crystal & case & theory & nearest Mo neighbor distance of the B solute [Å] & Bader charge of the B solute [e] & Voronoi volume of the B solute [Å³] \\
\hline
B at the Σ13 (431)[-111] STGB in bcc Mo & energetically preferred site, 1.01 nm² of boundary area per solute atom & DFT-r2SCAN & 2.18 & -1.01 & 11.5 \\